Q: What does DFT (r2SCAN) give for a Zn atom (bonded to 3 O and 1 H; to 4 O without the defect; 1.69 Å from the defect) at an O vacancy holding one H (charge -1; as H on metal; the missing O was bonded to 2 In and 2 Zn; nearest metals In at 2.0 Å, Zn at 2.0 Å, In at 2.1 Å, Zn at 2.3 Å and Ga at 3.4 Å) in amorphous 2:1:2 indium-gallium-zinc oxide (remark: not checked against measurements; a learned potential made the glass; it may ionize in a larger cell; metals trap two of the electrons, and in HSE06 such forms are almost never as stable as charge +1; without the cell's charged background, about 0.2 eV higher per unit of positive charge; with the core hole its sign may differ)?
A: The Zn 1s BE shift (initial state only) vs. mean Zn BE of the defect-free film is 0.66 eV and the initial-state zinc 1s core-electron binding energy minus that of the same atom without the defect is 0.79 eV.

Task: estimate the DFT (r2SCAN) result for a Zn atom (bonded to 3 O; to 4 O without the defect; 3.03 Å from the defect) at an O vacancy holding one H (charge -1; as H on metal; the missing O was bonded to 2 Ga and 1 Zn; nearest metals Zn at 1.7 Å, Ga at 1.9 Å, Zn at 2.5 Å, Zn at 3.0 Å and Ga at 3.1 Å) in amorphous ternary oxide containing gallium and zinc in a mole ratio of 1 to 1 (remark: not checked against measurements; a learned potential made the glass; metals trap two of the electrons; includes a lasting rearrangement of the glass; without the cell's charged background, about 0.2 eV higher per unit of positive charge; with the core hole its sign may differ).
Answer: Zn 1s BE shift (initial state only) vs. mean Zn BE of the defect-free film 0.61 eV and initial-state zinc 1s core-electron binding energy minus that of the same atom without the defect 0.36 eV

Task: estimate the DFT (r2SCAN) result for a Zn atom (bonded to 5 O; 3.85 Å from the defect) at an O vacancy holding one H (charge +1; as H on metal; the missing O was bonded to 1 Ga and 3 Zn; nearest metals Zn at 1.7 Å, Zn at 2.3 Å, Zn at 2.5 Å, Zn at 2.6 Å and Ga at 3.3 Å) in amorphous ternary oxide containing gallium and zinc in a mole ratio of 1 to 2 (remark: not checked against measurements; a learned potential made the glass; includes a lasting rearrangement of the glass; without the cell's charged background, about 0.2 eV higher per unit of positive charge; with the core hole its sign may differ).
Answer: Zn 1s BE shift (initial state only) vs. mean Zn BE of the defect-free film -0.24 eV and initial-state zinc 1s core-electron binding energy minus that of the same atom without the defect -0.33 eV

Task: estimate the DFT (r2SCAN) result for a Zn atom (bonded to 4 O; 3.33 Å from the defect) at an O vacancy (charge +2; the missing O was bonded to 2 In and 2 Zn; nearest metals In at 2.4 Å, In at 2.4 Å, Zn at 2.5 Å, Zn at 2.5 Å and Zn at 2.8 Å) in amorphous ternary oxide containing indium and zinc in a mole ratio of 1 to 2 (remark: not checked against measurements; a learned potential made the glass; includes a lasting rearrangement of the glass; without the cell's charged background, about 0.2 eV higher per unit of positive charge; with the core hole its sign may differ).
Answer: Zn 1s BE shift (initial state only) vs. mean Zn BE of the defect-free film -0.08 eV and initial-state zinc 1s core-electron binding energy minus that of the same atom without the defect -0.12 eV

Task: estimate the DFT (r2SCAN) result for a Zn atom (bonded to 4 O; 2.90 Å from the defect) at interstitial H (charge -1; as a hydroxyl; nearest metals Zn at 2.3 Å, Zn at 2.4 Å, Zn at 2.5 Å, In at 2.5 Å and Zn at 2.8 Å) in amorphous 5:1:6 indium-gallium-zinc oxide (remark: not checked against measurements; a learned potential made the glass; it may ionize in a larger cell; metals trap two of the electrons, and in HSE06 such forms are almost never as stable as charge +1; without the cell's charged background, about 0.2 eV higher per unit of positive charge; with the core hole its sign may differ).
Answer: Zn 1s BE shift (initial state only) vs. mean Zn BE of the defect-free film 0.57 eV and initial-state zinc 1s core-electron binding energy minus that of the same atom without the defect 0.20 eV

Q: What does DFT (r2SCAN) give for a Zn atom (with a share of the trapped electrons; neighbours O at 1.97, 2.03 and 2.12 Å; nearest metal Zn at 2.53 Å; 1.76 Å from the defect) at an O vacancy holding one H (charge -1; as H on metal; the missing O was bonded to 1 In, 1 Ga and 2 Zn; nearest metals Zn at 1.6 Å, Zn at 1.8 Å, Ga at 2.2 Å, In at 2.3 Å and Zn at 2.6 Å) in amorphous 1:3:6 indium-gallium-zinc oxide (remark: not checked against measurements; a learned potential made the glass; it may ionize in a larger cell; metals trap two of the electrons, and in HSE06 such forms are almost never as stable as charge +1; without the cell's charged background, about 0.2 eV higher per unit of positive charge; with the core hole its sign may differ)?
A: The Zn 1s BE shift (initial state only) vs. mean Zn BE of the defect-free film is 0.45 eV and the initial-state zinc 1s core-electron binding energy minus that of the same atom without the defect is 0.29 eV.

Q: What does DFT (r2SCAN) give for a Zn atom (bonded to 4 O; 3.44 Å from the defect) at an O vacancy (charge +2; the missing O was bonded to 1 Ga and 3 Zn; nearest metals Zn at 2.3 Å, Zn at 2.4 Å, Zn at 2.5 Å, Ga at 3.1 Å and Zn at 3.4 Å) in amorphous ternary oxide containing gallium and zinc in a mole ratio of 1 to 5 (remark: not checked against measurements; a learned potential made the glass; includes a lasting rearrangement of the glass; without the cell's charged background, about 0.2 eV higher per unit of positive charge; with the core hole its sign may differ)?
A: The Zn 1s BE shift (initial state only) vs. mean Zn BE of the defect-free film is 0.02 eV and the initial-state zinc 1s core-electron binding energy minus that of the same atom without the defect is -0.01 eV.

Task: estimate the DFT (r2SCAN) result for a Zn atom (bonded to 3 O and 1 H; to 4 O without the defect; 1.80 Å from the defect) at interstitial H (charge -1; as H on metal; nearest metals Ga at 1.6 Å, Zn at 1.8 Å, Ga at 2.8 Å, Ga at 2.9 Å and Ga at 3.0 Å) in amorphous 1:4:1 indium-gallium-zinc oxide (remark: not checked against measurements; a learned potential made the glass; usually not the lowest form at this charge; without the cell's charged background, about 0.2 eV higher per unit of positive charge; with the core hole its sign may differ).
Answer: Zn 1s BE shift (initial state only) vs. mean Zn BE of the defect-free film -0.24 eV and initial-state zinc 1s core-electron binding energy minus that of the same atom without the defect 0.14 eV

Q: What does DFT (r2SCAN) give for a Zn atom (bonded to 4 O; 3.12 Å from the defect) at an O vacancy holding one H (charge +1; as H on metal; the missing O was bonded to 4 Zn; nearest metals Zn at 1.9 Å, Zn at 2.0 Å, Zn at 2.1 Å, Zn at 3.1 Å and Zn at 3.1 Å) in amorphous In-Zn oxide (In:Zn = 1:5) (remark: not checked against measurements; a learned potential made the glass; without the cell's charged background, about 0.2 eV higher per unit of positive charge; with the core hole its sign may differ)?
A: The Zn 1s BE shift (initial state only) vs. mean Zn BE of the defect-free film is -0.22 eV and the initial-state zinc 1s core-electron binding energy minus that of the same atom without the defect is 0.02 eV.

Q: What does DFT (r2SCAN) give for a Zn atom (bonded to 4 O; to 5 O without the defect; 2.57 Å from the defect) at an O vacancy (charge +2; the missing O was bonded to 1 In and 3 Zn; nearest metals Zn at 1.9 Å, Zn at 2.1 Å, In at 2.5 Å, Zn at 2.6 Å and Zn at 3.1 Å) in amorphous In-Ga-Zn oxide (In:Ga:Zn = 2:1:3) (remark: not checked against measurements; a learned potential made the glass; without the cell's charged background, about 0.2 eV higher per unit of positive charge; with the core hole its sign may differ)?
A: The Zn 1s BE shift (initial state only) vs. mean Zn BE of the defect-free film is -0.27 eV and the initial-state zinc 1s core-electron binding energy minus that of the same atom without the defect is 0.15 eV.

Task: estimate the DFT (r2SCAN) result for a Zn atom (bonded to 4 O; 3.56 Å from the defect) at an O vacancy (charge 0; the missing O was bonded to 2 In and 1 Zn; nearest metals In at 1.5 Å, In at 1.9 Å, Zn at 2.1 Å, Zn at 3.6 Å and In at 3.6 Å) in amorphous In-Zn oxide (In:Zn = 2:1) (remark: not checked against measurements; a learned potential made the glass; includes a lasting rearrangement of the glass; with the core hole its sign may differ).
Answer: Zn 1s BE shift (initial state only) vs. mean Zn BE of the defect-free film -0.06 eV and initial-state zinc 1s core-electron binding energy minus that of the same atom without the defect -0.17 eV

Q: What does DFT (r2SCAN) give for a Zn atom (bonded to 4 O; to 5 O without the defect; 2.42 Å from the defect) at an O vacancy (charge +2; the missing O was bonded to 1 In, 1 Ga and 1 Zn; nearest metals In at 2.2 Å, Ga at 2.3 Å, Zn at 2.4 Å, Zn at 3.2 Å and Zn at 3.3 Å) in amorphous In-Ga-Zn oxide (In:Ga:Zn = 1:1:2) (remark: not checked against measurements; a learned potential made the glass; without the cell's charged background, about 0.2 eV higher per unit of positive charge; with the core hole its sign may differ)?
A: The Zn 1s BE shift (initial state only) vs. mean Zn BE of the defect-free film is 0.19 eV and the initial-state zinc 1s core-electron binding energy minus that of the same atom without the defect is 0.32 eV.

Task: estimate the DFT (r2SCAN) result for a Zn atom (bonded to 4 O; 3.82 Å from the defect) at an O vacancy holding one H (charge +1; as H on metal; the missing O was bonded to 1 In and 2 Zn; nearest metals Zn at 1.8 Å, Zn at 1.9 Å, In at 2.4 Å, In at 3.4 Å and Zn at 3.5 Å) in amorphous In-Zn oxide (In:Zn = 1:1) (remark: not checked against measurements; a learned potential made the glass; without the cell's charged background, about 0.2 eV higher per unit of positive charge; with the core hole its sign may differ).
Answer: Zn 1s BE shift (initial state only) vs. mean Zn BE of the defect-free film -0.26 eV and initial-state zinc 1s core-electron binding energy minus that of the same atom without the defect -0.03 eV

Q: What does DFT (r2SCAN) give for a Zn atom (bonded to 4 O; 3.86 Å from the defect) at an O vacancy (charge 0; the missing O was bonded to 2 In and 1 Zn; nearest metals Zn at 1.2 Å, In at 1.9 Å, In at 2.1 Å, Zn at 3.2 Å and Zn at 3.4 Å) in amorphous In-Zn oxide (In:Zn = 1:3) (remark: not checked against measurements; a learned potential made the glass; with the core hole its sign may differ)?
A: The Zn 1s BE shift (initial state only) vs. mean Zn BE of the defect-free film is 0.39 eV and the initial-state zinc 1s core-electron binding energy minus that of the same atom without the defect is -0.03 eV.

Task: estimate the DFT (r2SCAN) result for a Zn atom (bonded to 4 O; 2.43 Å from the defect) at an O vacancy holding two H (charge +2; as one H on metal and a hydroxyl; the missing O was bonded to 4 In; nearest metals In at 2.1 Å, In at 2.3 Å, In at 2.3 Å, In at 2.6 Å and Ga at 3.5 Å) in amorphous 3:1:2 indium-gallium-zinc oxide (remark: not checked against measurements; a learned potential made the glass; without the cell's charged background, about 0.2 eV higher per unit of positive charge; with the core hole its sign may differ).
Answer: Zn 1s BE shift (initial state only) vs. mean Zn BE of the defect-free film -0.16 eV and initial-state zinc 1s core-electron binding energy minus that of the same atom without the defect 0.21 eV

Q: What does DFT (r2SCAN) give for a Zn atom (bonded to 4 O; 3.18 Å from the defect) at an O vacancy with one H 2.1 Å away (charge -1; as H on metal; the missing O was bonded to 1 In, 1 Ga and 1 Zn; the metals nearest to the vacant site are Zn at 1.5 Å, Ga at 1.6 Å, In at 2.4 Å, Ga at 3.1 Å and Zn at 3.3 Å) in amorphous 1:3:2 indium-gallium-zinc oxide (remark: not checked against measurements; a learned potential made the glass; the structure isn't a minimum in HSE06; metals trap two of the electrons, and in HSE06 such forms are almost never as stable as charge +1; without the cell's charged background, about 0.2 eV higher per unit of positive charge; with the core hole its sign may differ)?
A: The Zn 1s BE shift (initial state only) vs. mean Zn BE of the defect-free film is 0.09 eV and the initial-state zinc 1s core-electron binding energy minus that of the same atom without the defect is 0.10 eV.

Task: estimate the DFT (r2SCAN) result for a Zn atom (bonded to 4 O; to 5 O without the defect; 3.74 Å from the defect) at an O vacancy with one H 4.2 Å away (charge -1; as H on metal; the missing O was bonded to 2 In, 1 Ga and 1 Zn; the metals nearest to the vacant site are In at 1.6 Å, In at 2.0 Å, Zn at 2.2 Å, Ga at 3.3 Å and Ga at 3.4 Å) in amorphous InGaZnO4 (remark: not checked against measurements; a learned potential made the glass; metals trap two of the electrons, and in HSE06 such forms are almost never as stable as charge +1; without the cell's charged background, about 0.2 eV higher per unit of positive charge; with the core hole its sign may differ).
Answer: Zn 1s BE shift (initial state only) vs. mean Zn BE of the defect-free film 0.00 eV and initial-state zinc 1s core-electron binding energy minus that of the same atom without the defect -0.02 eV